Compound, Symmetry, Case, Functional, Remark, Substitution energy [eV]
Ta2Co2Al, P4/mbm, "germanium substitutional on aluminum, 1 out of 6", r2SCAN, -, 0.62
Cd3Hg2Se4Te, P1, "copper substitutional on mercury (next to 2 Se and 2 Te), 1 out of 6", r²SCAN+D3(BJ), doubtful: it includes the strain energy of another functional's geometry, 0.53
Hf7ZrN8, P-1, "O substituting for N (site 3 of 4), 1 in 16", r2SCAN, -, -0.99
CaNi4Ga8, C2/m, "cadmium substitutional on gallium (site 3 of 4), 1 out of 16", HSE06, -, 0.77
Ba2Cd, I4/mmm, "indium substitutional on cadmium, 1 out of 9", PBEsol, -, -0.37
NbAu2, P6/mmm, "Cd substituting for Au, 1 in 18", HSE06, -, 0.57
Mo2SeTe3, P2/m, "iodine substitutional on selenium, 1 out of 4", rVV10, -, 1.00
Ti4GeN2, Cmcm, "tin substitutional on titanium (14-fold site), 1 out of 24", r²SCAN+SOC, doubtful: it includes the strain energy of another functional's geometry, 4.20